First-principles data

cubic platinum dialuminide [No. 225], CaF2-type, tensile loading along [100] at a fixed hydrostatic tensile stress of 2 GPa, remaining stresses relaxed, σ and ε referenced to the hydrostatic state by DFT-r2SCAN (remark: past the first instability in r2SCAN) -> lateral strain normal to both the tensile axis and [010] at 25% elongation -8.1 %, lateral strain normal to both the tensile axis and [010] at 27.5% elongation -8.6 %, lateral strain normal to both the tensile axis and [010] at 30% elongation -9.1 %, lateral strain normal to both the tensile axis and [010] at 32.5% elongation -9.6 %, lateral strain normal to both the tensile axis and [010] at 35% elongation -9.8 %, lateral strain normal to both the tensile axis and [010] at 37.5% elongation -10.2 %